First-principles data

ωB97X-D3(BJ) predicts that the oxidative addition Pt(CH₃)₂(CO)₂(g) + CH₃OH(g) → PtH(CH₃O)(CH₃)₂(CO)₂(g) has a Hirshfeld charge of Pt in the first reactant of 0.27 e, a bond distance d(O–H) (reactant 2, reacting bond) of 0.96 Å, a BO_Mayer(O–H) of the reacting bond in reactant 2 of 0.98 and a Hirshfeld charge on O in the second reactant of -0.26 e.